CsNa5Bi2(11-20) surface (space group P3m1), 8.2 Å film
functional: r2SCAN
ionization potential: 2.94 eV

Zr2TiSe6 (space group P-31m), sheet, 1 layer
functional: HSE06+D3
ionization potential: 5.93 eV

InSnBr3(11-20) surface (space group R3c), 11.9 Å film
functional: PBEsol
remark: doubtful: the cells may differ in a second way, such as a distortion that only some of them made, so their differences needn't come from the stated change
ionization potential: 5.83 eV

MgS2(001) surface (space group Pa-3), 15.2 Å film
functional: mTASK
ionization potential: 5.80 eV

AgCuAl2Se4(100) surface (space group I-42m), 11.2 Å film
functional: MS0
ionization potential: 5.69 eV

Zr2NiS4(010) surface (space group Cm), 5.5 Å film
functional: SG4
ionization potential: 4.52 eV

InGa2Sb3(110) surface (space group Cmc2_1), 8.6 Å film
functional: vdW-DF-cx
ionization potential: 4.65 eV

Lu2S2Te(010) surface (space group Immm), 10.4 Å film
functional: LDA
ionization potential: 5.79 eV

Mg3Hf2TiN6(100) surface (space group C2/m), 13.2 Å film
functional: TASK
ionization potential: 3.58 eV

Ba4SnF10(101) surface (space group I4/m), 10.3 Å film
functional: vdW-DF-cx
ionization potential: 4.79 eV

zinc monoxide (ZnO) (space group R3m), (11-20) surface plane, 9.7 Å film
functional: GAM
ionization potential: 5.96 eV
measured: ZnO (P63mc): ionisation energy = 7.82 eV (photoemission threshold)

Ga2Al2NP3(010) surface (space group Cm), 7.3 Å film
functional: TASK
ionization potential: 5.80 eV

Al5P3As2(100) surface (space group C2), 13.2 Å film
functional: LDA
ionization potential: 5.27 eV

Sn3Se2S4, 2D sheet
functional: PBEsol
ionization potential: 6.43 eV

BiAlO3 (space group Pcca), (001) surface, 4.9 Å film
functional: r2SCAN+D4
ionization potential: 5.06 eV

CsRbCd2P2 (space group P-3m1), (11-20) surface, 4.4 Å film
functional: HSE06
ionization potential: 2.45 eV